Within r2SCAN+rVV10, BeNi3Ta2 in P63/mmc (partner: Al(111)) is found to have a work of adhesion to Al(111) by r2SCAN+rVV10 of 4.26 J/m². Within r2SCAN+rVV10, orthorhombic FeAl3Si2(001) on top of tetragonal LaOBr(001) (remark: this method failed a lab check: work of separation) is found to have a work of separation of 0.292 J/m². Within r2SCAN+rVV10 with HSE06 band edges, R-3m SrSn2As2(0001) on P-3m1 MgI2(0001) (remark: this method failed a lab check: a barrier's change between two metals on one substrate) is found to have an electron barrier of 0.854 eV and a hole barrier of 3.28 eV. Within r2SCAN+rVV10, cubic InAs(110) on top of trigonal Te(10-10), coincidence cell 2 is found to have a work of separation of 0.258 J/m², a shortest distance across of 2.79 Å and an interface dipole of -0.157 eV. TiSi2(010) [Cmcm] on top of rhombohedral Tl2O(0001) was studied in r2SCAN+rVV10 (remark: this method failed a lab check: work of separation), where its work of separation equals 1.15 J/m². hexagonal Ru(0001) on top of monoclinic MoO2(010) was studied in r2SCAN+rVV10, where its work of separation equals 2.69 J/m², its shortest distance across equals 2.03 Å and its contact potential equals -1.14 eV. Within r²SCAN, TaB (tantalum monoboride) in Fm-3m is found to have a strain at the best match to ZnO(0001) that keeps its symmetry of 0.20 %, a smallest cell that fits ZnO(0001) within 2% of 9.00 Å², a strain at the best simple match to ZnO(0001) that keeps its symmetry of 0.20 % and a strain at the best simple match to ZnO(0001) of 0.20 %. Within r2SCAN+rVV10 with HSE06 band edges, a cubic MgAl2O4(110)/orthorhombic Bi2Al4O9(100) heterostructure is found to have a valence offset (film less substrate) of -1.37 eV and a conduction offset (film less substrate) of 2.04 eV.